1. In_Si substitutional defect near the amorphous SiO<sub>2</sub>–amorphous InGaZnO<sub>4</sub> interface, model 2, at a depth of 5.7 Å in amorphous SiO<sub>2</sub> from interface 1, 4-fold coordinated by O: HSE (remark: one site in one model; involves a charge at which the stack's own anions bond to each other; this method missed its lab check) +1/0 trap level above the valence band edge of amorphous InGaZnO<sub>4</sub> 0.12 eV, energy from the +1/0 transition level up to the amorphous InGaZnO<sub>4</sub> CBM 2.50 eV, +1/0 trap level above the valence band edge of amorphous SiO<sub>2</sub> 1.28 eV, energy from the +1/0 transition level up to the amorphous SiO<sub>2</sub> CBM 6.19 eV